{"compound": "TiSi2", "space_group": "Fddd, No. 70", "system": "interstitial tantalum diffusion, c > b > a", "method": "optB86b-vdW on r²SCAN geometries", "remark": "not checked against measurements", "ΔE (true interstitial − most stable form, on a host atom's site) [eV]": 0.49}